First-principles data

We ran GGA-PBEsol on AsBaCuS4 (space group I-4, tetragonal) (remark: doubtful) and found that its static relative permittivity is 12.4.
We ran r²SCAN+D3(BJ) on Na2ScSe4Y (space group P2/m, monoclinic) and found that its static relative permittivity is 14.1.
We ran GGA-PBEsol on Al2In6O8Pt (space group Fm-3m, cubic) (remark: doubtful) and found that its static relative permittivity is 15.1.
We ran GGA-PBEsol on potassium hexafluorostannate (space group P-3m1, trigonal) and found that its static relative permittivity is 9.3.
When MgCd3S2Te2 (space group Cm) is calculated with GGA-PBEsol (remark: doubtful), the static relative permittivity is 10.4.
We ran GGA-PBEsol on ordered Mg2Si0.5Ge0.5O4 (space group F-43m, cubic) and found that its static relative permittivity is 8.2.
When ZnAl2SeTe3 (space group P1) is calculated with r²SCAN+D4, the static relative permittivity is 9.4.
When MgCdZn2S4 (space group P3m1) is calculated with GGA-PBEsol, the static relative permittivity is 8.7.